Simulation summary

crystal, system, functional, remark, result
uncovered W(100) substrate, "one impact of a neutral 25 eV He atom, incidence ⊥ surface, top-layer W 1.08 Å off the incident axis, another W 1.44 Å off it at depth 1.5 Å, slab T = 0 K, depth from the top host atom (+ below, − above)", r2SCAN molecular dynamics, "one trajectory, not a mean", projectile kinetic energy at 12.4 fs 18.27 eV; projectile kinetic energy at 15.1 fs 8.60 eV; projectile kinetic energy at 19.1 fs 5.88 eV; projectile kinetic energy at 20.6 fs 13.46 eV; projectile kinetic energy at 28.7 fs 11.32 eV; projectile kinetic energy at 33.5 fs 19.63 eV
bare monoclinic HfO₂(1̄11) slab, "one impact of a neutral 50 eV Ar atom, perpendicular impact on a slab at 0 K, lateral offsets of 0.80 Å from O lying 1.2 Å below the uppermost host atom and 1.59 Å from Hf lying 1.2 Å below it, depth negative above that atom", r2SCAN molecular dynamics, "one trajectory, not a mean", projectile kinetic energy at 25.2 fs 16.77 eV; projectile kinetic energy at 30.4 fs 13.43 eV; projectile kinetic energy at 79.3 fs 2.45 eV; projectile kinetic energy at 173.9 fs 1.47 eV; projectile kinetic energy at 244.6 fs 1.19 eV; projectile kinetic energy at 384.7 fs 0.41 eV
bare silicon (100) with p(2×2) dimer buckling, "one impact of a neutral 50 eV Ar atom, incident at 75° from the normal, on a line that passes 0.90 Å from Si at the top and 1.96 Å from Si 0.7 Å below the top, slab at 0 K, depths below the host's highest atom, negative above it", r2SCAN molecular dynamics, "one trajectory, not a mean", projectile kinetic energy at 112.8 fs 38.36 eV
uncovered Pt(111) substrate, "one impact of a neutral 6.8 eV Xe atom, incident at 30° from the normal, on a line that passes 0.53 Å from Pt at the top and 0.58 Å from Pt 2.3 Å below the top, slab at 0 K, depths below the host's highest atom, negative above it", r2SCAN molecular dynamics, "one trajectory, not a mean", projectile kinetic energy at 130.2 fs 1.09 eV; projectile kinetic energy at 172.2 fs 1.79 eV; projectile kinetic energy at 208.2 fs 1.94 eV; projectile kinetic energy at 244.2 fs 1.93 eV; projectile kinetic energy at 280.2 fs 1.88 eV
uncovered Mo(110) substrate, "one impact of a neutral 25 eV F atom, incidence ⊥ surface, top-layer Mo 0.87 Å off the incident axis, another Mo 0.84 Å off it at depth 2.1 Å, slab T = 0 K, depth from the top host atom (+ below, − above)", r2SCAN molecular dynamics, "one trajectory, not a mean", projectile kinetic energy at 0.5 fs 27.46 eV; projectile kinetic energy at 4.3 fs 28.84 eV; projectile kinetic energy at 7.9 fs 29.32 eV; projectile kinetic energy at 11.8 fs 18.56 eV; projectile kinetic energy at 13.2 fs 13.06 eV; projectile kinetic energy at 17 fs 17.74 eV
clean Si₀.₅Ge₀.₅(100) with the p(2×2) buckled-dimer reconstruction, "one impact of a neutral 50 eV Ar atom, incident at 75° from the normal, on a line that passes 1.98 Å from Ge at the top and 1.95 Å from Si 0.9 Å below the top, slab at 0 K, depths below the host's highest atom, negative above it", r2SCAN molecular dynamics, "one trajectory, not a mean", projectile kinetic energy at 26.3 fs 47.66 eV; projectile kinetic energy at 30.6 fs 48.66 eV; projectile kinetic energy at 50.2 fs 45.46 eV; projectile kinetic energy at 69.2 fs 47.90 eV; projectile kinetic energy at 94.7 fs 47.78 eV; projectile kinetic energy at 116 fs 48.83 eV
graphite(0001), "one impact of a neutral 5 eV Ar atom, incident at 45° from the normal, on a line that passes 1.26 Å from C at the top and 0.43 Å from C at the top, slab at 0 K, at the moment of the greatest force on the projectile", r2SCAN molecular dynamics, "the total energy wasn't well conserved; one trajectory, not a mean", kinetic energy carried by the projectile 2.82 eV
rearranged form of amorphous SiO2 with F, "one impact of a neutral 25 eV Ar atom, incident along the normal, aimed at a point 0.1 Å from the middle of the widest gap between the top atoms, on a line that passes 1.84 Å from F 0.5 Å below the top and 1.56 Å from O 1.2 Å below the top, slab at 0 K, depths below the host's highest atom, negative above it", r2SCAN molecular dynamics, "the total energy wasn't well conserved; one trajectory, not a mean; a learned potential made the glass", projectile kinetic energy at 39.8 fs 17.54 eV; projectile kinetic energy at 47 fs 14.98 eV; projectile kinetic energy at 55.6 fs 6.56 eV; projectile kinetic energy at 118 fs 0.63 eV; projectile kinetic energy at 224.2 fs 0.68 eV; projectile kinetic energy at 335.9 fs 0.55 eV